Computed values

| Crystal | Case | Theory | Remark | C_Q(¹⁷O) [MHz] |
|---|---|---|---|---|
| amorphous InGaZnO4 of low density (5.24 g/cm³) | O atom (bonded to 1 In, 1 Ga and 1 Zn; 3.23 Å from the defect) at interstitial H (charge -1; as a hydroxyl; nearest metals Zn at 2.5 Å, In at 2.7 Å, In at 2.9 Å, Zn at 3.0 Å and In at 3.4 Å) | LAK on r²SCAN geometries | such values missed their lab check; a learned potential made the glass; the structure isn't a minimum in HSE06; it may ionize in a larger cell; metals trap two of the electrons, and in HSE06 such forms are almost never as stable as charge +1 | -2.11 |